Simulation summary

Within rVV10, SbPSSe2 (#8) is found to have a mean distance from P to its nearest neighbour of 2.292 Å and a mean distance from Sb to its nearest neighbour of 2.585 Å.

Within r2SCAN, InGa2BP4 (#8) is found to have a mean distance from P to its nearest neighbour of 2.128 Å.